* Ag₂CaSi₂ [#139]: DFT (PBEsol) product of resistivity and electron mean free path along the c direction 11.59 10⁻¹⁶ Ω m²
* IrLaSb [#109]: DFT (r2SCAN) product of resistivity and electron mean free path along the c direction 41.19 10⁻¹⁶ Ω m²
* Zn₃PdNi₂ [#123]: DFT (r2SCAN) product of resistivity and electron mean free path along the c direction 18.73 10⁻¹⁶ Ω m²
* Zr3NbAg2 [P4/mmm], on the lattice of Zr3NbPd2: DFT (r2SCAN) product of resistivity and electron mean free path along the c direction 15.96 10⁻¹⁶ Ω m²
* W4Ru [I4/mmm], on the lattice of W4Ag: DFT (r2SCAN) product of resistivity and electron mean free path along the c direction 7.655 10⁻¹⁶ Ω m²
* W₃Ta₂Ti [#164]: DFT (r2SCAN) product of resistivity and electron mean free path along the c direction 9.017 10⁻¹⁶ Ω m²
* HfAg5 [P4/mmm]: DFT (r2SCAN) product of resistivity and electron mean free path along the c direction 15.52 10⁻¹⁶ Ω m²
* Cd₂BaGe₂ [#139]: DFT (PBEsol) (remark: doubtful) product of resistivity and electron mean free path along the c direction 21.09 10⁻¹⁶ Ω m²
* Zr2NbC3 [I4/mmm]: DFT (r2SCAN) product of resistivity and electron mean free path along the c direction 12.48 10⁻¹⁶ Ω m²
* In₄Sr [#139], at the lattice parameters of KIn₄: DFT (r2SCAN) product of resistivity and electron mean free path along the c direction 51.98 10⁻¹⁶ Ω m²
* AlCuTa₂ [#139]: DFT (r2SCAN) product of resistivity and electron mean free path along the c direction 29.67 10⁻¹⁶ Ω m²
* Ca2Ag3La [P4/mmm]: DFT (PBEsol) product of resistivity and electron mean free path along the c direction 15.67 10⁻¹⁶ Ω m²
* Ag₄Sr [#139]: DFT (r2SCAN) product of resistivity and electron mean free path along the c direction 16.08 10⁻¹⁶ Ω m²
* ordered AgNiAs₀.₅P₀.₅ [#99], at the lattice parameters of Rh₂Ni₂AsP: DFT (r2SCAN) product of resistivity and electron mean free path along the c direction 9.531 10⁻¹⁶ Ω m²
* CdCuHf [#129]: DFT (r2SCAN) product of resistivity and electron mean free path along the c direction 19.80 10⁻¹⁶ Ω m²
* ordered PtIn₀.₅Ga₀.₅ [#123]: DFT (r2SCAN) product of resistivity and electron mean free path along the c direction 10.89 10⁻¹⁶ Ω m²